| formula | case | functional | remark | result |
|---|---|---|---|---|
| amorphous Al2O3 surface with an OH density of 7.2 nm⁻² | reaction C3H7Cl2OSi* + H* → C3H8Cl2OSi at a full inhibitor layer of trichloro(propyl)silane (bound by Si(nPr)Cl3 + H* → SiC3H7Cl2* + HCl; 2.7 per nm²), lateral cell area: 1.11 nm² | r2SCAN+rVV10 | one patch of a glass that a learned potential made; the slab has a lower form | dTS(H–O) of the bond formed in the reaction 1.09 angstrom; dTS(O–H) of the bond cleaved in the reaction 1.37 angstrom; dTS(O–Al) of the bond cleaved in the reaction 2.06 angstrom; lower bound for the imaginary normal-mode frequency of the first-order saddle point 255 cm-1; ΔE_ZPE‡ -0.09 eV |
| amorphous HfO2 surface with an OH density of 6.7 nm⁻² | reaction C3H9OSi* + H* → C3H10OSi at a full inhibitor layer of (dimethylamino)trimethylsilane (bound by SiMe3(NMe2) + H* → SiC3H9* + C2H7N; 2.5 per nm²), lateral cell area: 1.19 nm² | r2SCAN+rVV10 | one patch of a glass that a learned potential made | dTS(H–O) of the bond formed in the reaction 1.11 angstrom; dTS(O–H) of the bond cleaved in the reaction 1.35 angstrom; dTS(O–Hf) of the bond cleaved in the reaction 2.19 angstrom; lower bound for the imaginary normal-mode frequency of the first-order saddle point 372 cm-1; ΔE_ZPE‡ -0.09 eV |
| methylated amorphous SiO2 with 2.8 Si-CH3/nm² and 1.4 OH/nm² (model of SiOCH) | reaction MeSO3H → O3SMe* + H* (by O-H scission, opening one of the surface's Si-O bonds; MeSO3H = methanesulfonic acid), lateral cell area: 1.45 nm² | r2SCAN+rVV10 | one patch of a glass that a learned potential made; the slab may have a lower form | dTS(H–O) of the bond formed in the reaction 0.97 angstrom; dTS(O–Si) of the bond formed in the reaction 1.69 angstrom; dTS(O–H) of the bond cleaved in the reaction 1.88 angstrom; dTS(O–Si) of the bond cleaved in the reaction 2.62 angstrom; lower bound for the imaginary normal-mode frequency of the first-order saddle point 76 cm-1 |
| amorphous TiO2 surface with an OH density of 4.1 nm⁻² | reaction O-H* + MoO2Cl2 → O-MoOCl2(OH)*, lateral cell area: 1.46 nm² | r2SCAN+rVV10 | one patch of a glass that a learned potential made | dTS(H–O) of the bond formed in the reaction 1.17 angstrom; dTS(Mo–O) of the bond formed in the reaction 2.10 angstrom; dTS(O–H) of the bond cleaved in the reaction 1.28 angstrom; lower bound for the imaginary normal-mode frequency of the first-order saddle point 1339 cm-1 |
| Cu2O(100) slab with 5.6 bridge-bonded OH per nm² (native Cu oxide model) | reaction C6H11O* + H* → C6H12O at a full inhibitor layer of 3-hexyne (bound by hexyne + H* → C6H11*; 2.8 per nm²), lateral cell area: 1.43 nm² | r2SCAN+rVV10 | - | dTS(H–O) of the bond formed in the reaction 1.08 angstrom; dTS(O–H) of the bond cleaved in the reaction 1.45 angstrom; shorter of the two scissile carbon–copper bond distances at the transition state 2.01 angstrom; carbon–copper distance in the transition state for the longer of the two such bonds broken in the reaction 2.75 angstrom; dTS(O–Cu) of the bond cleaved in the reaction 2.21 angstrom; lower bound for the imaginary normal-mode frequency of the first-order saddle point 263 cm-1 |